Y4SnTe2Se (P2/m, monoclinic) by r2SCAN+rVV10 => ΔH_f -1.57 eV/atom
HoPd2Si2 (I4/mmm) by r2SCAN => ΔH_f -0.97 eV/atom
Ag3SiTe4 (Pmn21) by r2SCAN+rVV10 => ΔH_f -0.05 eV/atom
BiCdO2F (P21/m, monoclinic) by r2SCAN+rVV10 => ΔH_f -1.69 eV/atom
SrPt3Ge2 (P63/mmc, hexagonal) by r2SCAN => ΔH_f -0.73 eV/atom
Ta3Mo5 (R-3m, rhombohedral) by r2SCAN => ΔH_f -0.17 eV/atom
BaCaAs (I4/mmm, tetragonal) by r2SCAN+rVV10 => ΔH_f -1.18 eV/atom
CaFeRuGe2 (I-4m2) by r2SCAN => ΔH_f -0.44 eV/atom